| compound | system | functional | remark | log10 of the net turnover frequency in s⁻¹ at 150 °C, neglecting competing reactions | log10 of the net turnover frequency in s⁻¹ at 250 °C, neglecting competing reactions | log10 of the net turnover frequency in s⁻¹ at 350 °C, neglecting competing reactions |
|---|---|---|---|---|---|---|
| Cu(111) (clean surface) | reaction Ru(tmm)(CO)3 → Ru(tmm)(CO)2* + CO* (Ru(tmm)(CO)3 = tricarbonyl(trimethylenemethane)ruthenium) at a full inhibitor layer of iodoethane (bound by EtI → C2H5* + I*; 2.7 per nm²), 1.48 nm² cell, gas at 10 Pa | transition-state theory on r2SCAN+rVV10 | not checked against measurements; from a constrained structure, not a true saddle; the product can fall back, so it assumes a further step that takes 1 s; with estimated vibrations | -13.5 | -13.4 | -13.4 |